Simulation summary

Within transition-state theory on r²SCAN+rVV10, a single Mg atom adsorbed at a close-packed step of Pt(100) (remark: this method missed its lab check on barriers; the program warned about an electronic state) is found to have a rate per path of hopping along the step's foot (25 °C) of 79000 s⁻¹, a rate per path of hopping along the step's foot (100 °C) of 3e+06 s⁻¹, a rate per path of hopping along the step's foot (250 °C) of 1.9e+08 s⁻¹ and a rate per path of hopping along the step's foot (400 °C) of 1.9e+09 s⁻¹.